Simulation summary

- Ga3Al3P2As4 (space group Pm): hybrid DFT (HSE06) formation energy from the elements -0.56 eV per atom
- TaTi (space group P4/mmm): EAM (force field) atomic volume 17.9 Å^3/atom